When the surface reaction CF₂_ads → CF_ads + F_ads on single-crystal Cu(111) is calculated with rev-vdW-DF2, the F-C distance in the transition state (breaking bond) is 2.03 Å, the magnitude of the transition state's imaginary frequency (rigid slab) is 294 cm-1, the net Bader charge on the adsorbate in the transition state is -0.81 e and the zero-point correction to the forward barrier is -0.05 eV.